When (cyclopentadienyl)tris(dimethylamido)hafnium adsorbed on 4H-SiC(0001), with one H on each top Si atom (0.98 nm² cell) is calculated with HSE06-D3(BJ)//r2SCAN+rVV10 (remark: not checked against measurements; on the hexagonally stacked one of this polytype's two terraces), the E_ads of the molecule (negative = bound) is -0.80 eV.